Calculated properties

At the LAK level, AlAsSiS (P3m1) (+1% biaxial strain in the (0001) plane, other dimensions held) shows a conduction-band effective mass of 0.59 m0. According to r²SCAN, Mg4Zn2Se5Te (P3m1) has a conduction-band effective mass of 0.19 m0. According to r2SCAN-L, PNO (I212121) (remark: doubtful) has a conduction-band effective mass of 0.77 m0. At the AK13 level, Zn2Hg2SeTe3 (P3m1) shows a conduction-band effective mass of 0.09 m0. According to r²SCAN, Pb3ZrTi2O9 (Cmmm) (at 6 GPa) has a conduction-band effective mass of 0.73 m0. At the mBJ level, CH4N2O (Pnma) shows a conduction-band effective mass of 5.60 m0. According to PBEsol, NaMgYI6 (P312) (cell parameters taken from NaMgBiI6) has a conduction-band effective mass of 0.61 m0. According to PBEsol, delafossite copper(I) gallium oxide (under uniaxial strain of +0.75% in the [11-20] direction) has a conduction-band effective mass of 0.47 m0. According to r²SCAN, CrInO4 (P-3m1) has a conduction-band effective mass of 3.11 m0. According to rVV10, SnHBr3 (P63) has a conduction-band effective mass of 0.84 m0. According to r²SCAN, La3TaS7 (Cmcm) (remark: doubtful) has a conduction-band effective mass of 0.50 m0. According to r²SCAN, Sn3Zn2CdSe3Te3 (P31m) has a conduction-band effective mass of 0.23 m0.